adsorbed cyclo-CH2CH2CH2CH2CH2CH on the (211) surface of iridium was studied in rev-vdW-DF2, where its shortest bond from adsorbate C to surface Ir equals 2.10 Å, its shortest bond from adsorbate H to surface Ir equals 1.80 Å, its C-H bond length within the adsorbate equals 1.23 Å and its longest C-C bond length within the adsorbate equals 1.54 Å.